First-principles data

At the DFT (r2SCAN) level, the Ti2NiP5 (100) surface [Pnma, no. 62] (outermost layer P, subsurface P and TiNi) shows an E_vac − EF of 4.72 eV.